Calculated properties

At the HSE level, an O atom (bonded to 3 Si at 1.75 to 1.82 Å; 2.1 Å from the defect's centre; 2.1 Å into the Si from the interface) at a regular Si-Si bond with added H (charge +1; 1.1 Å into the Si from the interface) in a stack of (001)Si/SiO₂ structure (model no. 3) (remark: one small model of the interface; the named bond stays whole, and another breaks) shows a ground-state IAO charge of O of -0.80 e.

According to HSE, an O atom (bonded to 2 Zn at 1.95 to 2.10 Å, 1 In at 2.12 Å and 1 Hf at 2.29 Å; 0.9 Å into the amorphous InGaZn4O7 from the interface) in a stack of a-HfO₂/a-InGaZn₄O₇ stack (remark: one small model of the interface) has a ground-state IAO charge of O of -1.07 e.

According to HSE, an O atom (bonded to 2 Zr at 2.05 to 2.18 Å and 1 Hf at 2.06 Å; 2.5 Å from the defect's centre; 2.9 Å into the orthorhombic Hf0.5Zr0.5O2 from the interface) at an O vacancy (charge -2; 1.8 Å into the orthorhombic Hf0.5Zr0.5O2 from the interface) in a stack of (100)-oriented orthorhombic Hf₀.₅Zr₀.₅O₂ on amorphous SiO₂ (remark: one small model of the interface; the alloy is an ordered stand-in) has a ground-state IAO charge of O of -0.76 e.

According to HSE, an O atom (bonded to 2 Al at 1.79 to 1.80 Å and 1 Ga at 1.90 Å; 1.3 Å into the amorphous Al2O3 from the interface) in a stack of a-Al₂O₃/a-In₃GaZn₂O₈ stack (remark: one small model of the interface) has a ground-state IAO charge of O of -0.86 e.